transition-state theory on ωB97M-V//r²SCAN+rVV10 gives MoO2Cl2 adsorbed on a full inhibitor layer of benzotriazole (bound by benzotriazole + OH* → C6H4N3* + H2O; 2.1 per nm²), less one molecule per cell, on a-SiO2 with a surface OH coverage of 4.1 per nm² (1.45 nm² cell) (remark: not checked against measurements; a better pose may have been missed; one patch of a glass that a learned potential made; the reference layer relaxed to a lower form; the slab has a lower form; with estimated vibrations) an Arrhenius activation energy for molecular desorption (400 °C) of 0.93 eV, a log10 of the molecular desorption rate constant in s⁻¹ at 250 °C of 8.5, a log10 of the molecular desorption rate constant in s⁻¹ at 400 °C of 10.5 and a log10 of the molecular desorption rate constant in s⁻¹ at 550 °C of 11.8.